Q: What does HSE06 give for Ti_In in w-InN (atoms exchanged with reservoirs of the pure elements) (remark: an unsure finite-size correction; a hybrid suits this metal reservoir poorly; not checked against measurements)?
A: The formation energy with the Fermi level at midgap is -4.70 eV, the equilibrium charge state for a mid-gap Fermi level is 1 e and the formation energy in the +1 charge state with the Fermi level at the valence band maximum is -5.04 eV.

Task: estimate the B2GP-PLYP-D3(BJ)//ωB97X-D3(BJ) result for the reaction WHCl5(g) + e⁻ → WHCl4⁺(g) + Cl⁻(g) + e⁻ (remark: not checked against measurements).
Answer: E_th (thermochemical, 0 K) 6.81 eV

Q: What does ωB97X-D3(BJ) give for gaseous WO2(NMe2)2⁺ (doublet, cation of: bis(dimethylamido)dioxotungsten)?
A: The q_Hirshfeld(W) is 0.85 e, the Hirshfeld charge on each O atom is -0.31 e, the minimum Hirshfeld fragment charge q(NMe₂) of one dimethylamido ligand is 0.26 e, the max q_Hirshfeld(NMe2 ligand) is 0.52 e, the Hirshfeld spin population ρ_spin(W) is -0.09 and the Hirshfeld N_α − N_β for each O atom is 0.01.

Task: estimate the HSE06-D3(BJ)//r²SCAN+rVV10 result for the reaction O-Si(nPr)Cl2* + H2O → O-Si(nPr)Cl(OH)* + HCl (co-reactant's ligand exchange; following O-H* + Si(nPr)Cl3 → O-Si(nPr)Cl2* + HCl; the grafted Si is bonded to one O of the surface) on hydroxylated α-cristobalite SiO2(101) with 4.9 single silanols per nm² (A = 1.63 nm² per surface cell) (remark: r2SCAN+rVV10 missed its lab check on barriers).
Answer: activation energy from the adsorbed state 0.67 eV, E_TS relative to separated reactants 0.10 eV, barrier for the back reaction of the adsorbed products 0.86 eV and E_a,overall incl. desorption (largest energy increase from any state to a later one) 0.67 eV

Q: What does PBE0-D3(BJ)//ωB97X-D3(BJ) give for the gas-phase dissociative ionization e⁻ + Rh(C5Me5)(CO) → Rh(C5Me5)⁺ + CO + 2 e⁻ (remark: not checked against measurements; a ground state's spin is unsure)?
A: The E_th (thermochemical, 0 K) is 7.71 eV.

Q: What does r2SCAN give for ZrO2 (polar orthorhombic, No. 29) doped with Nb on 6.25% of cation sites and N on 3.12% of anion sites (no applied stress, one SQS realization with cell contents Zr30Nb2O62N2) (remark: not checked against measurements)?
A: The Hill bulk modulus, B_H is 199 GPa and the shear modulus (Voigt–Reuss–Hill average) is 105 GPa.

Q: What does HSE06 on r²SCAN geometries give for a Ga atom (bonded to 5 O; to 4 O without the defect; 3.96 Å from the defect) at interstitial H (charge -1; as H on metal; nearest metals In at 1.8 Å, Zn at 1.9 Å, Zn at 1.9 Å, Zn at 2.3 Å and Ga at 3.2 Å) in amorphous In-Ga-Zn-O (In:Ga:Zn = 2:1:1) (remark: such values missed their lab check; a learned potential made the glass; usually not the lowest form at this charge; the sign means little, as η is near 1)?
A: The ⁷¹Ga quadrupolar coupling constant C_Q is -19.5 MHz.

Q: What does PBEsol + harmonic transition-state theory on rescaled r²SCAN geometries and vibrations give for diffusion of interstitial O in Ta2N (#162) (along the fastest axis, which lies in the (001) plane, O2 pressure of 1 bar, dilute-solution approximation, ignoring compound phases) (remark: not checked against measurements; beyond the dilute limit, so only a formal value)?
A: The log10 permeability in atoms/(m·s) at 100 °C is 21.8, the log10 permeability in atoms/(m·s) at 400 °C is 19.8 and the log10 permeability in atoms/(m·s) at 800 °C is 18.9.

Q: What does ωB97X-D3(BJ) give for gaseous Zr(OMe)4(OH2)⁻ (doublet, in loosely held pieces, anion of: aquatetramethoxozirconium) (remark: the ion is at best metastable)?
A: The smallest Zr–O separation is 2.021 angstrom.

Task: estimate the HSE06 on r²SCAN geometries result for an O atom (bonded to 4 Zn; 3.43 Å from the defect) (the lower in coupling of 2 such) at an O vacancy (charge +2; the missing O was bonded to 4 Zn; nearest metals Zn at 1.9 Å, Zn at 2.0 Å, Zn at 2.1 Å, Zn at 2.5 Å and Zn at 2.9 Å) in amorphous In-Zn mixed oxide with a molar In-to-Zn ratio of 1:5 (remark: such values missed their lab check; a learned potential made the glass).
Answer: ¹⁷O quadrupolar coupling constant C_Q -1.89 MHz

Task: estimate the r²SCAN-D4//ωB97X-D3(BJ) result for SnH2(NH2)2 → SnH2(NH2) + NH2 (gas phase) (remark: not checked against measurements).
Answer: 0 K bond dissociation energy 2.86 eV

Q: What does r²SCAN-D4//ωB97X-D3(BJ) give for the gas-phase reaction Al(CH3)3 + SiH(OSiH3)3 → Al(Si(OSiH3)3)(CH3)2 + CH4 (second reactant: a molecular model of a hydride; surface modeled: silica) (remark: not checked against measurements; the new group bends back onto the metal, which a surface may not allow)?
A: The ΔH_r(T = 298 K) is 4.1 kJ/mol.